{"formula": "PdPt2Se6", "sg": "P-31m", "xc": "r2SCAN+rVV10", "remark": "metallic, and in good metals electrons carry most of the heat", "B/G ratio": 1.72, "longitudinal wave velocity [km s⁻¹]": 3.40, "vt [km s⁻¹]": 1.95, "mean sound speed [km s⁻¹]": 2.16, "Debye temperature θD [K]": 235, "glass limit of κ_lat [W/(m·K)]": 0.54}
{"formula": "rhodonite (manganese metasilicate)", "sg": "P-1, no. 2", "xc": "r2SCAN+U", "B/G ratio": 2.26, "longitudinal wave velocity [km s⁻¹]": 6.60, "vt [km s⁻¹]": 3.48, "mean sound speed [km s⁻¹]": 3.89, "Debye temperature θD [K]": 511, "glass limit of κ_lat [W/(m·K)]": 1.5}
{"formula": "RbPrHP3O10", "sg": "P-1, no. 2", "xc": "DFT-r2SCAN", "B/G ratio": 1.64, "longitudinal wave velocity [km s⁻¹]": 4.39, "vt [km s⁻¹]": 2.55, "mean sound speed [km s⁻¹]": 2.82, "Debye temperature θD [K]": 349, "glass limit of κ_lat [W/(m·K)]": 0.91}
{"formula": "Ti2VFe", "sg": "P4/mmm, no. 123", "xc": "DFT-r2SCAN", "remark": "metallic, and in good metals electrons carry most of the heat", "B/G ratio": 1.97, "longitudinal wave velocity [km s⁻¹]": 6.47, "vt [km s⁻¹]": 3.56, "mean sound speed [km s⁻¹]": 3.97, "Debye temperature θD [K]": 486, "glass limit of κ_lat [W/(m·K)]": 1.3}
{"formula": "K2NaRhF6", "sg": "Fm-3m", "xc": "DFT-r2SCAN", "B/G ratio": 1.87, "longitudinal wave velocity [km s⁻¹]": 4.93, "vt [km s⁻¹]": 2.76, "mean sound speed [km s⁻¹]": 3.07, "Debye temperature θD [K]": 375, "glass limit of κ_lat [W/(m·K)]": 0.98}
{"formula": "Cu5Zn", "sg": "C2/m, no. 12", "xc": "DFT-r2SCAN", "remark": "metallic, and in good metals electrons carry most of the heat", "B/G ratio": 2.89, "longitudinal wave velocity [km s⁻¹]": 4.99, "vt [km s⁻¹]": 2.43, "mean sound speed [km s⁻¹]": 2.73, "Debye temperature θD [K]": 357, "glass limit of κ_lat [W/(m·K)]": 1.1}
{"formula": "Ti5GeSb2", "sg": "I4/mcm, no. 140", "xc": "DFT-r2SCAN", "remark": "metallic, and in good metals electrons carry most of the heat", "B/G ratio": 1.84, "longitudinal wave velocity [km s⁻¹]": 5.83, "vt [km s⁻¹]": 3.27, "mean sound speed [km s⁻¹]": 3.64, "Debye temperature θD [K]": 418, "glass limit of κ_lat [W/(m·K)]": 1.0}
{"formula": "La2MgNi4Si3", "sg": "P-4m2, no. 115", "xc": "DFT-r2SCAN", "remark": "metallic, and in good metals electrons carry most of the heat", "B/G ratio": 2.56, "longitudinal wave velocity [km s⁻¹]": 5.32, "vt [km s⁻¹]": 2.70, "mean sound speed [km s⁻¹]": 3.02, "Debye temperature θD [K]": 352, "glass limit of κ_lat [W/(m·K)]": 0.91}
{"formula": "Zn4P6N12Se", "sg": "I-43m", "xc": "DFT-r2SCAN", "B/G ratio": 1.93, "longitudinal wave velocity [km s⁻¹]": 8.22, "vt [km s⁻¹]": 4.55, "mean sound speed [km s⁻¹]": 5.07, "Debye temperature θD [K]": 658, "glass limit of κ_lat [W/(m·K)]": 1.8}
{"formula": "Y5AlSe4", "sg": "I4/m, no. 87", "xc": "DFT-r2SCAN", "remark": "metallic, and in good metals electrons carry most of the heat", "B/G ratio": 1.60, "longitudinal wave velocity [km s⁻¹]": 5.01, "vt [km s⁻¹]": 2.93, "mean sound speed [km s⁻¹]": 3.24, "Debye temperature θD [K]": 331, "glass limit of κ_lat [W/(m·K)]": 0.71}
{"formula": "Sc4Os7Ge6", "sg": "Im-3m, no. 229", "xc": "DFT-r2SCAN", "remark": "metallic, and in good metals electrons carry most of the heat", "B/G ratio": 2.20, "longitudinal wave velocity [km s⁻¹]": 5.17, "vt [km s⁻¹]": 2.75, "mean sound speed [km s⁻¹]": 3.07, "Debye temperature θD [K]": 365, "glass limit of κ_lat [W/(m·K)]": 0.94}
{"formula": "PdAlCrO6", "sg": "P4_2nm, no. 102", "xc": "DFT-r2SCAN", "B/G ratio": 2.06, "longitudinal wave velocity [km s⁻¹]": 8.53, "vt [km s⁻¹]": 4.63, "mean sound speed [km s⁻¹]": 5.16, "Debye temperature θD [K]": 725, "glass limit of κ_lat [W/(m·K)]": 2.2}
{"formula": "VRu6Ga5", "sg": "Immm", "xc": "DFT-r2SCAN", "remark": "metallic, and in good metals electrons carry most of the heat", "B/G ratio": 2.22, "longitudinal wave velocity [km s⁻¹]": 6.04, "vt [km s⁻¹]": 3.20, "mean sound speed [km s⁻¹]": 3.58, "Debye temperature θD [K]": 449, "glass limit of κ_lat [W/(m·K)]": 1.2}
{"formula": "Y2Ni3Ga4Al", "sg": "P-4m2, no. 115", "xc": "DFT-r2SCAN", "remark": "metallic, and in good metals electrons carry most of the heat", "B/G ratio": 2.68, "longitudinal wave velocity [km s⁻¹]": 5.07, "vt [km s⁻¹]": 2.53, "mean sound speed [km s⁻¹]": 2.84, "Debye temperature θD [K]": 332, "glass limit of κ_lat [W/(m·K)]": 0.87}
{"formula": "ZnZr4N3", "sg": "P6_3/mmc, no. 194", "xc": "DFT-r2SCAN", "remark": "metallic, and in good metals electrons carry most of the heat", "B/G ratio": 1.82, "longitudinal wave velocity [km s⁻¹]": 6.70, "vt [km s⁻¹]": 3.78, "mean sound speed [km s⁻¹]": 4.20, "Debye temperature θD [K]": 517, "glass limit of κ_lat [W/(m·K)]": 1.4}
{"formula": "ordered MoTe1.5Se0.5", "sg": "Pm, no. 6", "xc": "r2SCAN+rVV10", "B/G ratio": 1.80, "longitudinal wave velocity [km s⁻¹]": 3.07, "vt [km s⁻¹]": 1.73, "mean sound speed [km s⁻¹]": 1.93, "Debye temperature θD [K]": 196, "glass limit of κ_lat [W/(m·K)]": 0.42}
{"formula": "Y5ZnSi2", "sg": "I4/mcm", "xc": "DFT-r2SCAN", "remark": "metallic, and in good metals electrons carry most of the heat", "B/G ratio": 1.68, "longitudinal wave velocity [km s⁻¹]": 4.93, "vt [km s⁻¹]": 2.84, "mean sound speed [km s⁻¹]": 3.15, "Debye temperature θD [K]": 321, "glass limit of κ_lat [W/(m·K)]": 0.69}
{"formula": "europium(II) thiocyanate", "sg": "C2/c, no. 15", "xc": "DFT-r2SCAN", "B/G ratio": 1.67, "longitudinal wave velocity [km s⁻¹]": 3.89, "vt [km s⁻¹]": 2.25, "mean sound speed [km s⁻¹]": 2.50, "Debye temperature θD [K]": 281, "glass limit of κ_lat [W/(m·K)]": 0.67}
{"formula": "Cu2CdGeTe2Se2", "sg": "C2", "xc": "r2SCAN+rVV10", "B/G ratio": 2.58, "longitudinal wave velocity [km s⁻¹]": 3.92, "vt [km s⁻¹]": 1.98, "mean sound speed [km s⁻¹]": 2.22, "Debye temperature θD [K]": 225, "glass limit of κ_lat [W/(m·K)]": 0.51}
{"formula": "Sr3Rh2Cu", "sg": "R-3c, no. 167", "xc": "DFT-r2SCAN", "remark": "metallic, and in good metals electrons carry most of the heat", "B/G ratio": 2.23, "longitudinal wave velocity [km s⁻¹]": 3.79, "vt [km s⁻¹]": 2.01, "mean sound speed [km s⁻¹]": 2.24, "Debye temperature θD [K]": 223, "glass limit of κ_lat [W/(m·K)]": 0.48}
{"formula": "FeSb2Se4", "sg": "C2/m, no. 12", "xc": "r2SCAN+rVV10", "B/G ratio": 2.67, "longitudinal wave velocity [km s⁻¹]": 2.82, "vt [km s⁻¹]": 1.41, "mean sound speed [km s⁻¹]": 1.58, "Debye temperature θD [K]": 160, "glass limit of κ_lat [W/(m·K)]": 0.36}
{"formula": "GaSnMoO6", "sg": "P4_2nm, no. 102", "xc": "r2SCAN+U", "B/G ratio": 2.05, "longitudinal wave velocity [km s⁻¹]": 7.68, "vt [km s⁻¹]": 4.18, "mean sound speed [km s⁻¹]": 4.66, "Debye temperature θD [K]": 623, "glass limit of κ_lat [W/(m·K)]": 1.8}
{"formula": "Ti2PtCuGa2", "sg": "P-6m2, no. 187", "xc": "DFT-r2SCAN", "remark": "metallic, and in good metals electrons carry most of the heat", "B/G ratio": 2.10, "longitudinal wave velocity [km s⁻¹]": 5.23, "vt [km s⁻¹]": 2.82, "mean sound speed [km s⁻¹]": 3.15, "Debye temperature θD [K]": 381, "glass limit of κ_lat [W/(m·K)]": 1.0}
{"formula": "Ba6O3NF2", "sg": "C2/m, no. 12", "xc": "DFT-r2SCAN", "remark": "metallic, and in good metals electrons carry most of the heat", "B/G ratio": 2.02, "longitudinal wave velocity [km s⁻¹]": 4.21, "vt [km s⁻¹]": 2.30, "mean sound speed [km s⁻¹]": 2.56, "Debye temperature θD [K]": 273, "glass limit of κ_lat [W/(m·K)]": 0.63}
{"formula": "Hf2Ni2Rh4C", "sg": "I4/mmm", "xc": "DFT-r2SCAN", "remark": "metallic, and in good metals electrons carry most of the heat", "B/G ratio": 2.37, "longitudinal wave velocity [km s⁻¹]": 5.42, "vt [km s⁻¹]": 2.81, "mean sound speed [km s⁻¹]": 3.15, "Debye temperature θD [K]": 395, "glass limit of κ_lat [W/(m·K)]": 1.1}
{"formula": "ScPt2Si2", "sg": "P4/nmm, no. 129", "xc": "DFT-r2SCAN", "remark": "metallic, and in good metals electrons carry most of the heat", "B/G ratio": 3.56, "longitudinal wave velocity [km s⁻¹]": 4.89, "vt [km s⁻¹]": 2.21, "mean sound speed [km s⁻¹]": 2.49, "Debye temperature θD [K]": 294, "glass limit of κ_lat [W/(m·K)]": 0.81}
{"formula": "Zr6SnO2F22", "sg": "P63mc", "xc": "DFT-r2SCAN", "B/G ratio": 2.36, "longitudinal wave velocity [km s⁻¹]": 6.07, "vt [km s⁻¹]": 3.16, "mean sound speed [km s⁻¹]": 3.53, "Debye temperature θD [K]": 461, "glass limit of κ_lat [W/(m·K)]": 1.3}
{"formula": "Ag2HfF6", "sg": "P-62m, no. 189", "xc": "DFT-r2SCAN", "B/G ratio": 4.62, "longitudinal wave velocity [km s⁻¹]": 3.90, "vt [km s⁻¹]": 1.60, "mean sound speed [km s⁻¹]": 1.81, "Debye temperature θD [K]": 233, "glass limit of κ_lat [W/(m·K)]": 0.74}
{"formula": "Pt2Ge3", "sg": "Pnma, no. 62", "xc": "DFT-r2SCAN", "remark": "metallic, and in good metals electrons carry most of the heat", "B/G ratio": 2.10, "longitudinal wave velocity [km s⁻¹]": 4.38, "vt [km s⁻¹]": 2.37, "mean sound speed [km s⁻¹]": 2.64, "Debye temperature θD [K]": 302, "glass limit of κ_lat [W/(m·K)]": 0.75}
{"formula": "Hf2GeAs", "sg": "R-3m, no. 166", "xc": "DFT-r2SCAN", "remark": "metallic, and in good metals electrons carry most of the heat", "B/G ratio": 1.72, "longitudinal wave velocity [km s⁻¹]": 4.64, "vt [km s⁻¹]": 2.65, "mean sound speed [km s⁻¹]": 2.95, "Debye temperature θD [K]": 324, "glass limit of κ_lat [W/(m·K)]": 0.76}
{"formula": "SmPd3S4", "sg": "Pm-3n, no. 223", "xc": "DFT-r2SCAN", "remark": "metallic, and in good metals electrons carry most of the heat", "B/G ratio": 3.55, "longitudinal wave velocity [km s⁻¹]": 4.89, "vt [km s⁻¹]": 2.21, "mean sound speed [km s⁻¹]": 2.50, "Debye temperature θD [K]": 279, "glass limit of κ_lat [W/(m·K)]": 0.73}
{"formula": "CaPtIn6", "sg": "P4/mmm", "xc": "DFT-r2SCAN", "remark": "metallic, and in good metals electrons carry most of the heat", "B/G ratio": 2.75, "longitudinal wave velocity [km s⁻¹]": 3.41, "vt [km s⁻¹]": 1.69, "mean sound speed [km s⁻¹]": 1.89, "Debye temperature θD [K]": 192, "glass limit of κ_lat [W/(m·K)]": 0.44}